formula  space group  case  theory  remark  theoretical E_gap [eV]  expt.
tetragonal Ag1 Sc1 Y1 Zn1  P4mm, No. 99  -  DFT-HSE06  -  0.00  -
hexagonal Cu2 Ni3 Y1  P6/mmm, No. 191  under biaxial strain of +0.75% in the (0001) plane  WC  -  0.00  -
tetragonal Au2 Pt1 Rh5 Zn4  I4/mmm, No. 139  -  SOGGA  -  0.00  -
triclinic Be1 P1 Pb2 Sb3 Zn1  P1, No. 1  -  DFT-HSE06  -  0.00  -
trigonal At2 Cd1  P-3m1, No. 164  -  HSE06+D3  -  2.21  -
rhombohedral boron monoselenide  R-3m, No. 166  -  optPBE-vdW  -  1.96  -
1T-HfSe2  P-3m1  +1.5% biaxial strain in the (0001) plane  M08-SO  -  3.41  unstrained HfSe2 (P-3m1): band gap = 1.13 eV
orthorhombic Al1 Au4 Cu1  Cmmm, No. 65  -  DFT-HSE06  -  0.00  -
elpasolite Cs2NaLuBr6  -  -  DFT-HSE06  -  5.56  -
rhombohedral F6 Ga1 In2 Na1  R-3m, No. 166  -  DFT-HSE06  -  4.19  -
Au2Ga2Se3S  Pm  -  DSH  -  2.13  -
orthorhombic Br2 Cl2 K2 O2 Os1  Fmmm, No. 69  -  r2SCAN+D3(BJ)-ATM  -  2.08  -
tetragonal As1 Ba1 Co2 Sb1  I4mm, No. 107  -  DFT-r2SCAN  -  0.00  -
tetragonal ordered In0.25Ga0.25Al0.5N  P-42m, No. 111  under biaxial strain of +0.8% in the (110) plane  GLLB-SC  -  3.13  -
monoclinic B1 In2 N1 P2  Cm, No. 8  -  DFT-r2SCAN  doubtful: the gap is so narrow that the bands may be crossed or inverted  0.03  -
Al2BiSbTe4  P2/m  at 3 GPa  DFT-HSE06  -  0.00  -
BiAsSe  C2/m  at 0.5 GPa  BEEF-vdW  -  0.00  -
monoclinic Cu1 In1 Se3 Zn1  Cm, No. 8  -  DFT-HSE06  -  0.96  -
cubic Bi1 Li1 Rh1 Y1  F-43m, No. 216  -  r2SCAN50  -  2.10  -
CaS2O6  R3  -  DD-r2SCANH+SOC  -  9.81  -
rhombohedral ordered AlP0.5As0.5  R3m, No. 160  -  M06-HF  -  6.04  -
PdAu2Sn4  R-3m  +3% uniaxial strain along [0001]  DFT-HSE06  -  0.00  -
rhombohedral ordered SnHgSe0.5Te1.5  R3m, No. 160  -  HSE12+SOC  -  0.00  -
tetragonal Ga1 Ni1 Ti2  P4/mmm, No. 123  -  WC  -  0.00  -